First-principles data

a-InGaZnO₄ (cooling rate 3 K/ps), O atom (bonded to 3 In and 1 Zn; 2.78 Å from the defect) at an O vacancy holding two H (charge 0; as two H on metals; the missing O was bonded to 1 In, 1 Ga and 1 Zn; nearest metals Zn at 2.1 Å, In at 2.1 Å, Zn at 2.7 Å, Ga at 3.0 Å and Ga at 3.1 Å) by LAK on r2SCAN geometries (remark: such values missed their lab check; a learned potential made the glass) => quadrupole coupling C_Q of ¹⁷O -1.86 MHz